Calculations on MnReIr8 (P4/m) with LAK (remark: doubtful: it includes the strain energy of another functional's geometry) yield an enthalpy of mixing ΔH_mix from the I4/m end members MnIr4 and ReIr4 of -1.238 meV atom⁻¹.